First-principles data

## amorphous In-Ga oxide (In:Ga = 3:1), In atom (bonded to 6 O at 2.08 to 2.37 Å) (the higher in coupling of 2 such), defect-free, quenched sample 3
LAK on r²SCAN geometries results
remark: such values missed their lab check, which had only other elements; a learned potential made the glass; the sign means little, as η is near 1
C_Q (e²qQ/h) of ¹¹⁵In: 220 MHz

## low-density a-InGaZnO4 (ρ = 4.75 g/cm³), In atom (bonded to 5 O at 2.12 to 2.24 Å), defect-free, melt-quenched sample 7
HSE06 on r²SCAN geometries results
remark: such values missed their lab check, which had only other elements; a learned potential made the glass
C_Q (e²qQ/h) of ¹¹⁵In: -156 MHz

## amorphous indium gallium zinc oxide with an atomic ratio of In:Ga:Zn = 4:2:3, In atom (bonded to 5 O; 3.79 Å from the defect) at an O vacancy holding one H (charge +1; as H on metal; the missing O was bonded to 2 In and 2 Ga; nearest metals Ga at 1.8 Å, Ga at 2.1 Å, In at 2.5 Å, In at 2.5 Å and Zn at 3.2 Å)
LAK on r²SCAN geometries results
remark: such values missed their lab check, which had only other elements; a learned potential made the glass
C_Q (e²qQ/h) of ¹¹⁵In: -153 MHz

## amorphous indium gallium zinc oxide with an atomic ratio of In:Ga:Zn = 2:1:1, In atom (bonded to 5 O at 2.07 to 2.32 Å) (the higher in coupling of 2 such), defect-free, melt-quenched sample 7
HSE06 on r²SCAN geometries results
remark: such values missed their lab check, which had only other elements; a learned potential made the glass; the sign means little, as η is near 1
C_Q (e²qQ/h) of ¹¹⁵In: 94 MHz

## a-In-Zn-O (cation ratio In:Zn = 5:1), In atom (bonded to 5 O at 2.08 to 2.24 Å) (the higher in coupling of 2 such), defect-free, melt-quenched sample 2
LAK on r²SCAN geometries results
remark: such values missed their lab check, which had only other elements; a learned potential made the glass
C_Q (e²qQ/h) of ¹¹⁵In: 283 MHz

## amorphous In-Ga-Zn oxide (In:Ga:Zn = 3:1:1), In atom (bonded to 5 O; 3.74 Å from the defect) at an O vacancy holding one H (charge -1; as H on metal; the missing O was bonded to 2 In and 2 Zn; nearest metals Ga at 1.6 Å, In at 1.6 Å, Zn at 2.1 Å, Ga at 3.2 Å and Zn at 3.4 Å)
HSE06 on r²SCAN geometries results
remark: such values missed their lab check, which had only other elements; a learned potential made the glass; it may ionize in a larger cell; metals trap two of the electrons, and in HSE06 such forms are almost never as stable as charge +1
C_Q (e²qQ/h) of ¹¹⁵In: 332 MHz

## amorphous indium gallium zinc oxide with an atomic ratio of In:Ga:Zn = 3:1:2, In atom (bonded to 6 O at 2.18 to 2.26 Å), defect-free, melt-quenched sample 2
HSE06 on r²SCAN geometries results
remark: such values missed their lab check, which had only other elements; a learned potential made the glass
C_Q (e²qQ/h) of ¹¹⁵In: 108 MHz

## a-In-Ga-O (cation ratio In:Ga = 1:1), In atom (bonded to 6 O at 2.10 to 2.47 Å), defect-free, melt-quenched sample 1
HSE06 on r²SCAN geometries results
remark: such values missed their lab check, which had only other elements; a learned potential made the glass; the sign means little, as η is near 1
C_Q (e²qQ/h) of ¹¹⁵In: 157 MHz

## a-In-Zn-O (cation ratio In:Zn = 1:1), In atom (bonded to 4 O and 1 H; to 5 O without the defect; 1.79 Å from the defect) at interstitial H (charge -1; as H on metal; nearest metals Zn at 1.7 Å, In at 1.8 Å, Zn at 2.7 Å, Zn at 2.8 Å and Zn at 2.8 Å)
DFT (r2SCAN) results
remark: such values missed their lab check, which had only other elements; a learned potential made the glass; usually not the lowest form at this charge
C_Q (e²qQ/h) of ¹¹⁵In: 320 MHz
η_Q: 0.25

## amorphous indium gallium zinc oxide with an atomic ratio of In:Ga:Zn = 5:1:3, In atom (bonded to 5 O; 3.99 Å from the defect) at an O vacancy (charge 0; the missing O was bonded to 2 In, 1 Ga and 1 Zn; nearest metals In at 1.6 Å, In at 2.0 Å, Zn at 2.5 Å, Ga at 2.8 Å and Zn at 3.6 Å)
DFT (r2SCAN) results
remark: such values missed their lab check, which had only other elements; a learned potential made the glass
C_Q (e²qQ/h) of ¹¹⁵In: -141 MHz
η_Q: 0.57

## a-In-Zn-O (cation ratio In:Zn = 1:3), In atom (bonded to 6 O; 3.13 Å from the defect) at interstitial H (charge -1; as H on metal; nearest metals Zn at 1.6 Å, Zn at 1.9 Å, In at 2.9 Å, Zn at 3.0 Å and Zn at 3.0 Å)
DFT (r2SCAN) results
remark: such values missed their lab check, which had only other elements; a learned potential made the glass; usually not the lowest form at this charge
C_Q (e²qQ/h) of ¹¹⁵In: 236 MHz
η_Q: 0.27

## amorphous indium gallium zinc oxide with an atomic ratio of In:Ga:Zn = 4:1:1, In atom (neighbours O at 2.03, 2.04, 2.22 and 2.60 Å; H at 1.80 Å; nearest metal In at 3.32 Å; 1.8 Å from the defect) at an O vacancy holding one H (charge +1; as H on metal; the missing O was bonded to 4 In; nearest metals In at 2.0 Å, In at 2.1 Å, In at 2.2 Å, In at 2.8 Å and In at 3.7 Å)
HSE06 on r²SCAN geometries results
remark: such values missed their lab check, which had only other elements; a learned potential made the glass
C_Q (e²qQ/h) of ¹¹⁵In: 308 MHz
η_Q: 0.53

## amorphous indium gallium zinc oxide with an atomic ratio of In:Ga:Zn = 1:2:1, In atom (bonded to 6 O at 2.09 to 2.24 Å), defect-free, melt-quenched sample 1
HSE06 on r²SCAN geometries results
remark: such values missed their lab check, which had only other elements; a learned potential made the glass
C_Q (e²qQ/h) of ¹¹⁵In: 66 MHz

## amorphous In-Ga-Zn oxide (In:Ga:Zn = 10:1:1), In atom (bonded to 5 O at 2.06 to 2.18 Å), defect-free, quenched sample 1
HSE06 on r²SCAN geometries results
remark: such values missed their lab check, which had only other elements; a learned potential made the glass
C_Q (e²qQ/h) of ¹¹⁵In: 218 MHz

## amorphous indium gallium zinc oxide with an atomic ratio of In:Ga:Zn = 1:4:1, In atom (bonded to 5 O; to 6 O without the defect; 3.17 Å from the defect) at interstitial H (charge -1; as a hydroxyl; nearest metals Ga at 2.6 Å, In at 2.7 Å, In at 2.8 Å, In at 2.9 Å and Zn at 2.9 Å)
LAK on r²SCAN geometries results
remark: such values missed their lab check, which had only other elements; a learned potential made the glass; metals trap two of the electrons, and in HSE06 such forms are almost never as stable as charge +1; includes a lasting rearrangement of the glass
C_Q (e²qQ/h) of ¹¹⁵In: -143 MHz

## a-In-Ga-O (cation ratio In:Ga = 1:2), In atom (bonded to 6 O; 2.24 Å from the defect) at an O vacancy (charge +2; the missing O was bonded to 1 In and 2 Ga; nearest metals Ga at 1.7 Å, Ga at 1.9 Å, In at 2.2 Å, In at 3.2 Å and Ga at 3.5 Å)
LAK on r²SCAN geometries results
remark: such values missed their lab check, which had only other elements; a learned potential made the glass
C_Q (e²qQ/h) of ¹¹⁵In: 132 MHz

## amorphous indium gallium zinc oxide with an atomic ratio of In:Ga:Zn = 1:1:4, In atom (bonded to 6 O; 3.53 Å from the defect) at an O vacancy holding two H (charge +2; as one H on metal and a hydroxyl; the missing O was bonded to 1 In and 3 Zn; nearest metals Zn at 1.9 Å, Zn at 2.0 Å, Zn at 2.4 Å, In at 2.6 Å and Ga at 3.1 Å)
LAK on r²SCAN geometries results
remark: such values missed their lab check, which had only other elements; a learned potential made the glass
C_Q (e²qQ/h) of ¹¹⁵In: 109 MHz

## amorphous In2O3, In atom (bonded to 5 O; 3.50 Å from the defect) at interstitial H (charge -1; as H on metal; nearest metals In at 1.8 Å, In at 2.0 Å, In at 2.8 Å, In at 3.2 Å and In at 3.3 Å)
LAK on r²SCAN geometries results
remark: such values missed their lab check, which had only other elements; a learned potential made the glass; usually not the lowest form at this charge
C_Q (e²qQ/h) of ¹¹⁵In: 261 MHz

## amorphous indium gallium zinc oxide with an atomic ratio of In:Ga:Zn = 1:1:2, In atom (bonded to 6 O at 2.08 to 2.27 Å), defect-free, melt-quenched sample 1
LAK on r²SCAN geometries results
remark: such values missed their lab check, which had only other elements; a learned potential made the glass
C_Q (e²qQ/h) of ¹¹⁵In: -181 MHz

## amorphous In-Ga-Zn oxide (In:Ga:Zn = 5:1:6), In atom (bonded to 5 O and 1 H; to 6 O without the defect; 2.25 Å from the defect) at an O vacancy holding one H (charge +1; as H on metal; the missing O was bonded to 4 In; nearest metals In at 1.9 Å, In at 2.3 Å, In at 2.3 Å, In at 2.4 Å and In at 3.8 Å)
LAK on r²SCAN geometries results
remark: such values missed their lab check, which had only other elements; a learned potential made the glass
C_Q (e²qQ/h) of ¹¹⁵In: -349 MHz